{"formula": "calcium-substituted zincblende AlN with a cation-site dopant fraction of 18.8% balanced by vacancies at 6.25% of the nitrogen positions", "case": "fully relaxed Al39Ca9N45 supercell, one special quasi-random structure", "xc": "r²SCAN", "remark": "not checked against measurements", "E − Ewz [meV per formula unit]": 146.1}
{"formula": "gas-phase dissociation MoEtCl⁻ (rearranged) → MoEt + Cl⁻", "xc": "ωB97M-V//ωB97X-D3(BJ)", "remark": "not checked against measurements", "ΔE_diss(0 K) [eV]": 1.96}
{"formula": "Sn_Si in PtSi(011) (Si termination, depth 1.9 Å)", "case": "shortest axis b, longest axis c", "xc": "r2SCAN+rVV10 on rescaled rev-vdW-DF2 geometries", "remark": "the same calculation in rev-vdW-DF2 missed its lab check on pure metals; metastable, as the impurity lies lower away from the site", "impurity formation energy E_form for Sn in place of Si, relative to the elemental solids α-Sn and Si [eV]": 0.94, "ΔE_seg (this site minus the equivalent site at 5.1 Å depth) [eV]": 0.00}
{"formula": "Si(CH3)3(a) → Si(CH3)2(a) + CH3(a) on the copper (111) surface", "xc": "rev-vdW-DF2", "remark": "this method missed its lab check; only an estimate, as no saddle converged", "reaction barrier measured from the adsorbed reactant [eV]": 1.09}
{"formula": "hydroxyl-covered α-Al2O3(0001) surface bearing 15.3 bridging OH groups nm⁻²", "case": "reaction O-H* + Hf(NEtMe)4 → O-Hf(NEtMe)3* + HNEtMe (first ligand exchange), cell cross-section 1.37 nm² parallel to the surface", "xc": "r2SCAN+rVV10", "net Bader charge of the reacting H atom at the saddle point [e]": 0.55, "net Bader charge of the reacting Hf atom at the saddle point [e]": 2.50, "net Bader charge of the reacting N atom at the saddle point [e]": -1.19}
{"formula": "amorphous InGaZnO_x (In/Ga/Zn molar ratio 2/1/2)", "case": "O atom (neighbours Ga at 1.80 Å (which has 4 O), In at 2.11 Å (5 O), In at 2.17 Å (5 O); 1.6 Å from the defect) at an O vacancy (charge +2; the missing O was bonded to 2 In, 1 Ga and 1 Zn; nearest metals Zn at 2.0 Å, Ga at 2.4 Å, In at 2.4 Å, In at 2.4 Å and Zn at 3.2 Å), convolved with a 1 eV broadening function, energies calibrated on the observed peak of ZnO", "xc": "r2SCAN with a full core hole", "remark": "such values missed their lab check; a learned potential made the glass; includes a lasting rearrangement of the glass", "oxygen K-edge photoabsorption onset (defined by σ reaching 0.25 Mb) [eV]": 531.98, "normalized first moment of the O K-edge XAS spectrum over 528–548 eV [eV]": 538.78, "O K-edge XAS peak position (1st of 4 peaks) [eV]": 533.6, "O K-edge photoabsorption peak location (no. 2 of 4) [eV]": 535.9, "energy of the 3rd of 4 peaks in the O K-edge XAS spectrum [eV]": 540.9, "O K-edge XAS peak position (4th of 4 peaks) [eV]": 546.1}
{"formula": "cluster of 2 Cu atoms on Si0.5Ge0.5(100)-2×1 whose dimer atoms are all singly H-terminated", "case": "lowest-energy structure found, unreacted with the surface", "xc": "HSE06+D3(BJ)//r2SCAN+rVV10", "remark": "the same calculation in r2SCAN+rVV10 missed its lab check; an atom lies within the surface; includes the cost of raising sunken adatoms to the surface; rests on an intact structure that is metastable against reacting with the surface", "energy per atom to break the cluster up completely into isolated adatoms on the surface [eV]": 0.45, "detachment energy of one atom to an isolated adatom [eV]": 0.89}
{"formula": "InGaZnO4 (IGZO)", "sg": "P2/m", "case": "vacancy–tungsten complex (v(Ga)–W(In)), Ga and Zn ordered in rows, charge +2, spin 1, on the In site with 6 O at a mean 2.19 Å, about C1 symmetry, nucleus: O with 2 Ga at 1.89 to 2.17 Å and 2 Zn at 1.98 to 1.99 Å, 4.27 Å from the atom with the most spin", "xc": "DD-PBE0 on HSE06 geometries", "a_iso(¹⁷O) [MHz]": -10.4, "anisotropic ¹⁷O hyperfine coupling constant b (A∥ = a + 2b) [MHz]": -6.22, "integrated spin magnetization in the atom's Voronoi volume [electrons]": 0.070}
{"formula": "B19 MoRh", "xc": "HSE06", "remark": "not checked against measurements; the lattice has imaginary phonons at 295 K in one or more functionals", "specific Sharvin conductance, (001) plane [×10¹⁵ S/m²]": 0.957, "specific Sharvin conductance, (100) plane [×10¹⁵ S/m²]": 1.06, "specific Sharvin conductance, (010) plane [×10¹⁵ S/m²]": 1.28, "specific Sharvin conductance, (110) plane [×10¹⁵ S/m²]": 1.29, "specific Sharvin conductance, (101) plane [×10¹⁵ S/m²]": 1.08, "specific Sharvin conductance, (011) plane [×10¹⁵ S/m²]": 1.25}
{"formula": "gas-phase reaction Al(CH3CH(CH2)CH3)2(hfac) → Al(CH3CH(CH2)CH3)(hfac)(CH3) + CH3CHCH2", "case": "hfac: hexafluoroacetylacetonate", "xc": "ωB97M(2)//PBE0-D3(BJ)", "remark": "the same calculation in ωB97M-V missed its lab check on main-group barriers", "activation enthalpy ΔH‡ at 298 K, one step [kJ/mol]": 232.1}
{"formula": "formation of [Sc(SO4)(H2O)5]⁺ from [Sc(H2O)7]³⁺ and SO4²⁻ in aqueous solution with release of 2 H2O", "case": "ligand, in any protonation state: sulfate", "xc": "ωB97M-V/SMD//B3LYP-D4 with 12 explicit outer waters plus a DLPNO-CCSD(T) correction found without them", "remark": "the same calculation in ωB97M-V/SMD missed its lab check; the method's mean absolute error on like measurements is 2.3 log units", "binding constant expressed as log10 K at 25 °C": 8.7}
{"formula": "gaseous RuCl2(CO)3", "case": "name: tricarbonyldichlororuthenium", "xc": "B2GP-PLYP-D3(BJ)//ωB97X-D3(BJ)", "remark": "not checked against measurements", "first vertical ionization energy [eV]": 9.66, "AIE [eV]": 9.44, "E(neutral) − E(anion) with both at the neutral equilibrium geometry [eV]": 2.40, "adiabatic electron affinity (EA_a) [eV]": 2.90, "anion vertical detachment energy [eV]": 3.35}
{"formula": "single Mo adatom on clean NiSi(010) (Pnma setting with b as the shortest axis)", "xc": "transition-state theory on r2SCAN+rVV10", "remark": "this method missed its lab check on barriers; probably depends on the cell's size; the thin slab distorts; the surface is metastable, as it has a lower form", "hop frequency per pathway in the second easiest direction at 25 °C [s⁻¹]": 2.2e-33, "hop frequency per pathway in the second easiest direction at 100 °C [s⁻¹]": 3.6e-24, "hop frequency per pathway in the second easiest direction at 250 °C [s⁻¹]": 1.2e-13, "hop frequency per pathway in the second easiest direction at 400 °C [s⁻¹]": 7.8e-08}
{"formula": "clean (110) surface of tungsten", "case": "(cyclopentadienyl)tris(dimethylamido)hafnium adsorbed on a full inhibitor layer of 3-hexyne (bound by hexyne → C6H9* + ½ H2; 3.4 per nm²), cell footprint 1.48 nm²", "xc": "optB88-vdW//r2SCAN+rVV10", "remark": "not checked against measurements", "adsorption energy for molecular (undissociated) adsorption, negative if favourable [eV]": -1.00}
{"formula": "pristine rhodium (111) substrate", "case": "O atom (in CO; bonded to C) of the adsorbed product of the step Ru(dmbd)(CO)3 → Ru(dmbd)(CO)2* + CO* (dmbd = 2,3-dimethylbutadiene), surface coverage 1.01 nm⁻²", "xc": "r2SCAN ΔSCF on r2SCAN+rVV10 geometries", "remark": "not checked against measurements; the product may have lower forms", "O 1s CLS after adding the surface's pre-adsorption work function (ref. O bonded to C in Ru(dmbd)(CO)3 gas) [eV]": -3.64, "initial-state part of the O 1s shift (relative to O bonded to C in gaseous Ru(dmbd)(CO)3, after adding the adsorbate-free surface's work function) [eV]": -0.63, "final-state (screening) part of the O 1s shift (relative to O bonded to C in gaseous Ru(dmbd)(CO)3, after adding the adsorbate-free surface's work function) [eV]": -3.01}
{"formula": "the coincidence interface of Pnma NiSi(010) with two sheets of graphene", "case": "matched at 4:21 surface cells, rotated by 12.6°, graphene strained by 2.4% and 1%", "xc": "rev-vdW-DF2", "remark": "the same calculation in r2SCAN missed its lab check; an idealized interface; a lower structure may exist", "work of adhesion [J/m²]": 0.33, "separation energy of the interface, with interfacial atoms staying on their original sides [J/m²]": 0.35}
{"formula": "TaP (tantalum phosphide)", "sg": "I41md", "case": "free-standing 2.28 nm thick (001) film, non-symmetric slab, 16 layers of atoms with tantalum topmost, at 300 K, current parallel to the less resistive <100> axis in the film plane", "xc": "PBEsol + non-self-consistent spin-orbit coupling on rescaled r2SCAN geometries", "remark": "not checked against measurements; functionals differ widely on its moments", "width-normalised Sharvin conductance GSh/W [G₀/nm]": 10.8, "specific ballistic conductance Gb/A [×10¹⁵ S/m²]": 0.368, "(G_bal/A)/(G_bal/A)_bulk": 10.3, "conductivity normalised by its bulk value at the same constant τ": 8.84}
{"formula": "gaseous NiOF", "case": "name: fluorooxonickel", "xc": "ωB97X-D3(BJ)", "harmonic vibrational frequency of mode 1 of 4 (ascending order) [cm⁻¹]": 166, "harmonic vibrational frequency of mode 2 of 4 (ascending order) [cm⁻¹]": 171, "harmonic vibrational frequency of mode 3 of 4 (ascending order) [cm⁻¹]": 654, "harmonic vibrational frequency of mode 4 of 4 (ascending order) [cm⁻¹]": 879}
{"formula": "t-HfO2 (100) slab in vacuum (P42/nmc, 8 cation layers)", "case": "Miller indices referred to a 3.6 × 3.6 × 5.2 Å cell, 1 NH3 adsorbed per 37 Å² surface cell on each side", "xc": "r2SCAN+rVV10", "remark": "not checked against measurements; it may have no barrier to the lower form; rough, as the bare film leaves this phase; only metastable", "adsorption energy per NH3 relative to the bare film (negative if favorable) [eV]": -0.960}
{"formula": "an O vacancy near the interface of nitrided SiO2 on the polar faces of 4H-SiC", "case": "5.5 Å into the amorphous SiO2 from interface 1, the Si face, (0001), of 4H-SiC against nitrided SiO2, at a site bonded to 2 Si", "xc": "TASK", "remark": "one site in one model; not converged with the cell's size; the same calculation in HSE06 missed its lab check", "defect effective U parameter centered on charge state +1 [eV]": -1.63}
{"formula": "bare β-Si3N4(0001)", "case": "surface Si atom (bonded to 3 N, and to Cl of the adsorbate; 0.2 Å below the adsorbate-free surface's top heavy atom) beside reacted SiH2Cl2 (split into ClH2Si (on N and Si) and Cl (on Si)), coverage 0.67 per nm²", "xc": "PBEsol ΔSCF on r2SCAN+rVV10 geometries", "remark": "its lab check passed, but had no case like this; the surface is metastable, as it has a lower form; other products may be lower", "Si 2p3/2 XPS binding energy referred to the vacuum level of the surface before adsorption and calibrated to a single measured peak [eV]": 107.82, "Si 2p3/2 BE shift from the substrate signal [eV]": 1.09}
{"formula": "HF adsorbed on O-precovered Mo(110) with 10.7 O atoms per nm²", "case": "1.12 nm² of surface per periodic cell", "xc": "rev-vdW-DF2", "remark": "the layer has a lower arrangement that the search missed", "shortest F–Mo bond length between adsorbate and surface [angstrom]": 2.43, "d_F–H of the adsorbed species [angstrom]": 0.98}
{"formula": "dissociative ionization of gas-phase TeO2 by electron impact to give TeO⁺ + O + 2e⁻", "xc": "B2GP-PLYP-D3(BJ)//ωB97X-D3(BJ)", "remark": "not checked against measurements", "thermochemical onset at 0 K [eV]": 12.92}
{"formula": "amorphous InGaZnO_x (In/Ga/Zn molar ratio 1/3/2)", "case": "O atom (bonded to 1 Ga and 2 Zn; 2.60 Å from the defect) at interstitial H (charge -1; as H on metal; nearest metals In at 1.7 Å, Zn at 1.9 Å, Ga at 2.3 Å, Ga at 2.9 Å and In at 3.3 Å)", "xc": "r²SCAN", "remark": "not checked against measurements; a learned potential made the glass; usually not the lowest form at this charge; without the cell's charged background, about 0.2 eV higher per unit of positive charge; with the core hole its sign may differ", "initial-state O 1s core-level binding energy shift relative to the O average in the defect-free film [eV]": -0.23, "change in the atom's initial-state O 1s binding energy on introducing the defect [eV]": -0.04}
{"formula": "Si(111) with every top Si atom bearing a single H", "case": "etch step (*Si)SiH(OH)2 + H2O(g) → *SiH + SiH(OH)3(g) (H2O breaking the last Si-Si back bond), simulation cell with a 1.15 nm² cross-section parallel to the surface", "xc": "transition-state theory on rev-vdW-DF2//r2SCAN+rVV10", "remark": "r2SCAN+rVV10 missed its lab check on barriers", "log10 of the rate of passing over the activation barrier in s⁻¹ per available site, gas reactant at 1 Torr, 25 °C": -13.9, "log10 of the rate of passing over the activation barrier in s⁻¹ per available site, gas reactant at 1 Torr, 250 °C": -7.1, "log10 of the rate of passing over the activation barrier in s⁻¹ per available site, gas reactant at 1 Torr, 600 °C": -3.3, "log10 of the first-order rate constant in s⁻¹ for reaction of the adsorbed reactant at 25 °C": -9.2, "log10 of the first-order rate constant in s⁻¹ for reaction of the adsorbed reactant at 250 °C": -0.1, "log10 of the first-order rate constant in s⁻¹ for reaction of the adsorbed reactant at 600 °C": 4.8}
{"formula": "gaseous MoCl6", "case": "name: molybdenum hexachloride", "xc": "B2GP-PLYP-D3(BJ)//ωB97X-D3(BJ)", "remark": "not checked against measurements; spin-contaminated", "first vertical ionization energy [eV]": 11.04}
{"formula": "the gas-phase ion-pair formation e⁻ + InEt2Cl → InEtCl⁻ + C2H5⁺ + e⁻", "xc": "PBE0-D3(BJ)//ωB97X-D3(BJ)", "remark": "not checked against measurements", "thermochemical onset at 0 K [eV]": 8.49}
{"formula": "aqueous cleavage of the Si-O bond of SiH(OSiH3)2-OSiH3 (a cluster model of hydrogen silsesquioxane) by water (helped by H3PO4)", "case": "1 M etchant, 3 more waters treated explicitly, associative channel", "xc": "ωB97M-V/SMD//B3LYP-D4", "remark": "this method missed its lab check", "electronic energy of the pre-reaction complex with respect to the separated reactants [kJ/mol]": -37.8, "electronic energy of the first transition state (Si-O bond formation) relative to the separated reactants [kJ/mol]": -10.6, "Eel(adduct intermediate) − Eel(separated reactants) [kJ/mol]": -12.6, "electronic energy of TS2 (Si–O bond cleavage and 2 H transfers) relative to separated reactants [kJ/mol]": 23.5, "electronic energy of the exit-channel complex relative to the separated-reactant asymptote [kJ/mol]": -29.6}
{"formula": "gas-phase dissociative ionization e⁻ + ZnMe2(NMe3) → ZnMe(NMe3)⁺ + CH3 + 2 e⁻", "xc": "r2SCAN-D4//ωB97X-D3(BJ)", "remark": "not checked against measurements", "thermochemical onset at 0 K [eV]": 7.70}
{"formula": "O vacancy filled by one H in amorphous In-Ga-Zn oxide, In:Ga:Zn atomic ratio 1:4:1", "case": "q = -1, H–Ga = 1.52 Å, H–In = 2.10 Å, nearest O at 2.52 Å from H", "xc": "r²SCAN", "remark": "a learned potential made the glass; this method's wavenumbers just missed their lab check", "highest H vibrational frequency in the harmonic approximation [cm⁻¹]": 2111, "Bader net charge on hydrogen [e]": -0.42}
{"formula": "α-cristobalite SiO2(101) surface with 4.9 single silanol groups per nm²", "case": "band of the antisymmetric C-H stretch of CH3 bonded to N (the lower in wavenumber of 2 such; 2 modes per cell) at the reacting site after the step O-H* + SiMe2(NMe2)2 → O-SiMe2(NMe2)* + HNMe2, cell covering 1.6 square nanometres", "xc": "PBEsol", "remark": "not checked against measurements; the product may have lower forms", "per-cell infrared absorption intensity for light polarized normal to the surface [km/mol]": 8.3}
{"formula": "dissociative attachment process e + SiFI3 → I⁻ + SiFI2 in the gas phase", "xc": "PBE0-D3(BJ)//ωB97X-D3(BJ)", "remark": "not checked against measurements", "thermochemical onset at 0 K [eV]": -0.01}